## Li2HgCl4 (space group Imma)
r²SCAN+rVV10 results
density-of-states mass of the electrons: 0.44 mₑ
density-of-states mass of the holes: 1.66 mₑ
electrons' least distance to the next band, among the states near their edge: 0.30 eV
electron mass in the lightest direction: 0.45 mₑ
electron mass in the heaviest direction: 0.46 mₑ
distance from the electrons' edge to the other spin's: 0.00 eV

## BaPbS2 (space group P21/c, No. 14)
r²SCAN+rVV10, without spin-orbit coupling, at 300 K results
density-of-states mass of the electrons: 0.56 mₑ
density-of-states mass of the holes: 0.75 mₑ